Computed values

At the r2SCAN level, interstitial O at the Si core of the Frank partial of vacancy type in SiC [P63mc] (4H polytype, Burgers vector 1/4[0001], line along ⟨11-20⟩, fault plane (0001), lowest core structure found, one defect per 12.3 Å of line) shows a dNN(O), bulk, q = 0 of 1.41 Å, a Lowdin charge of O, bulk defect in charge state 0 of -0.57 e and a relaxation volume in the bulk, charge state 0 of 10.0 Å^3.